DFT results

Formula & Space group & Case & Theory & Remark & Surface energy σ [J/m2] & lab value \\
\hline
cubic YScAgCu(110) slab & F$\bar{4}$3m & 9.7 Å thick film & DFT (PBEsol) & - & 1.16 & - \\
hexagonal Co(11$\bar{2}$0) slab & P6/mmm & 9.7 Å thick film & HSE06 hybrid DFT & doubtful: it includes the strain energy of another functional's geometry & 1.07 & Co (Fm-3m): mean surface energy = 1.95 J/m² (solid-vapour, near melting point) \\